LDA gives the point defect In<sub>Mg</sub> (10-fold site) in Mg<sub>4</sub>PtSn intermetallic (R-3m) (In doping level: 6.25%) (remark: doubtful: the k-mesh, or the interpolation on it, may be too coarse) a near-Fermi-level density of states (DOS, window half-width ≈ 0.4 eV) of 0.366 states/eV per atom.
GGA-PBEsol gives the (11-20) surface plane of lithium lutetium telluride LiLuTe<sub>2</sub> (R-3m) (10.5 Å slab) an EA of 3.8 eV.
PET-MAD-S 1.6 (machine-learned potential) gives the (11-20) surface plane of titanium molybdenum ruthenium nitride TiMo<sub>2</sub>RuN<sub>4</sub> (P-3m1) (5.7 Å slab) a surface energy per unit area of 2.4 J/m².
r²SCAN gives NbMoCu<sub>2</sub>Al<sub>8</sub> intermetallic (P312) a unit-cell edge length a of 4.898 Å and a cell parameter along the c axis of 8.661 Å.
GGA-PBEsol predicts that WPt<sub>12</sub> intermetallic (Im-3) has a near-Fermi-level density of states (DOS, window half-width ≈ 0.4 eV) of 1.076 states/eV per atom.
r2SCAN+D4+SOC predicts that the rubidium copper fluoride RbCuF<sub>3</sub> (P4/mbm) has a near-Fermi-level density of states (DOS, window half-width ≈ 0.4 eV) of 0.290 states/eV per atom.
HSE gives the (010) surface of Y6AsSb5 (C2/m) (12.8 Å film) a near-Fermi-level density of states (DOS, window half-width ≈ 0.2 eV) of 0.163 states/eV per atom.
PET-MAD-S 1.6 (machine-learned potential) gives Cu1 S1 Sc1 Se2 Sr1 (Cmcm) a volume per atom of 22 Å3/atom.
r²SCAN gives the (101) surface plane of zirconium gold arsenide Zr<sub>4</sub>AuAs (P4/mcc) (4.2 Å slab) an average nearest-neighbor distance of 2.778 Å, a film thickness t from the outermost nuclear positions of 2.866 Å and a closest atom–atom distance of 2.712 Å.
HSE predicts that Sn substituting for Al in Co2FeAl (Fm-3m) (1 in 8) has a total spin moment per cell of 41.12 Bohr magnetons and a maximum spin magnetic moment on a single atom of 3.202 Bohr magnetons.
GGA-PBEsol gives a neutral Pd vacancy (next to 3 Tl and 6 Y) in YPdTl (P31m) (27-atom cell) a near-Fermi-level density of states (DOS, window half-width ≈ 0.4 eV) of 0.631 states/eV per atom.
GGA-PBEsol predicts that the point defect Pb<sub>In</sub> in indium tin oxide In<sub>2</sub>SnO<sub>5</sub> (Cmcm) (site fraction 1/8) has a substitution energy of 2.1 eV.